First-principles data

1. Au4ZnGe [Fddd], (010) surface, 11.3 Å film: SevenNet-l3i5 (machine-learned potential) γ_surf 0.69 J/m2